Simulation summary

compound & system & functional & remark & result \\
\hline
silicon & Al$_{Si}$–Cr$_{i}$ center, charge +1, spin 2, about Cs symmetry, nucleus: Si with 4 Si at 2.33 to 2.36 Å, 4.88 Å from the atom with the most spin & DD-PBE0 on HSE06 geometries & - & net spin within the atom's Voronoi cell 0.021 electrons \\
the reaction cyclo[CH2CHCHCHCHCH]* → C6H6* + H* on Si-terminated C54-TiSi2(111) & - & rev-vdW-DF2 & not checked against measurements & reaction energy for separately adsorbed reactants and products -0.54 eV \\
non-crystalline In–Ga–Zn oxide with [In]:[Ga]:[Zn] = 1:1:4 & O atom (bonded to 1 In, 1 Ga and 1 Zn; 3.21 Å from the defect) at an O vacancy (charge 0; the missing O was bonded to 2 Ga and 1 Zn; nearest metals Ga at 1.4 Å, Ga at 1.6 Å, Zn at 1.7 Å, Ga at 3.1 Å and Ga at 3.5 Å) & r²SCAN & not checked against measurements; a learned potential made the glass; with the core hole its sign may differ & initial-state oxygen 1s core-electron binding energy minus its mean value in the film without defects -0.27 eV; initial-state O 1s core-level binding energy shift relative to the same atom in the defect-free structure 0.04 eV \\
perovskite SrTiO$_{3}$ with 1 Ga substituting for Ti and 1 H interstitial per 4 formula units & lowest arrangement found, stress-free, space group Pm, pseudocubic axes a ≤ b ≤ c & PBEsol on r2SCAN+rVV10 geometries & not checked against measurements & mean Born effective charge Z*$_{aa}$ of Ga 4.17 e; mean Ga BEC along b 4.44 e; average c-axis Born charge of gallium 3.77 e; mean Born effective charge Z*$_{aa}$ of O -2.89 e; mean O BEC along b -2.86 e; average c-axis Born charge of oxygen -2.71 e \\
CCHCHCCHC adsorbed on Rh(111) precovered with 6.0 O per nm² & 1.01 nm² cell & rev-vdW-DF2 & - & net adsorbate charge (Bader partitioning of the electron density) -0.46 e; ΔWF on adsorption -1.05 eV; upper end of the adsorbate's harmonic vibrational spectrum 3097 cm⁻¹ \\
outward diffusion of N at the stepped Ir(211) surface & 1.4 N atoms/nm², from its most stable site 2.15 to 4.3 Å deep to that up to 2.15 Å deep & RPBE on rescaled rev-vdW-DF2 geometries & - & E$_{a}$ (overall, without ZPE) 1.64 eV \\
gaseous W(CO)2(N2) & name: dicarbonyl(dinitrogen)tungsten & r2SCAN-D4//ωB97X-D3(BJ) & not checked against measurements & vertical ionisation energy (VIE) 7.83 eV; AIE 7.93 eV; EA (vertical) 1.81 eV; EA (adiabatic) 1.89 eV; first VDE of the corresponding monoanion 1.92 eV \\
bare TiN(100) surface & reaction [C5H7O2]* + HfCl4 → Cl* + [C5H7O2]HfCl3* at a full inhibitor layer of acetylacetone (enol) (bound by Hacac → C5H7O2* + ½ H2; 3.4 per nm²), less one molecule per cell,, 1.78 nm² cell & optB88-vdW//r2SCAN+rVV10 & not checked against measurements; from a constrained structure, not a true saddle; the top may be a constrained point on the way into the layer & TS energy relative to separated reactants -0.64 eV \\
pair of neutral C and Co atoms in vacuum & lowest electronic state found, spin-unrestricted & scalar-relativistic PBE0 & unlike r2SCAN's & N$_{α}$ − N$_{β}$ at R = 0.2 Å 1; N$_{α}$ − N$_{β}$ at R = 0.35 Å 1 \\
amorphous As$_{2}$Se$_{3}$ with one added Au atom & mean over cells' lowest sites & DD-PBE0 on r2SCAN geometries & not checked against measurements; a learned potential made the glass; the guest binds to a flaw of the glass in some cells & transition level ε(1−/1+) measured from the VBM 0.94 eV \\
amorphous InGaZnO4 & O atom (bonded to 1 In, 2 Ga and 1 Zn; 3.41 Å from the defect) at an O vacancy (charge +2; the missing O was bonded to 1 In, 1 Ga and 2 Zn; nearest metals Zn at 1.9 Å, Ga at 2.1 Å, Zn at 2.5 Å, In at 3.0 Å and Ga at 3.1 Å) & r²SCAN & such values missed their lab check; a learned potential made the glass & electric quadrupole coupling constant C_Q of the O-17 nucleus 2.02 MHz; EFG asymmetry parameter η 0.70 \\
hydrolytic cleavage of the Si-C bond in aqueous Si(OSiH$_{3}$)$_{3}$-CH$_{3}$ (a cluster representing a low-k OSG dielectric) & 3 further explicit waters, in pure water, associative path & ωB97M-V/C-PCM//B3LYP-D4 & this method missed its lab check; a structure keeps a stray imaginary mode & free energy of the adduct intermediate relative to the isolated reactants at 25 °C 109.0 kJ mol⁻¹ \\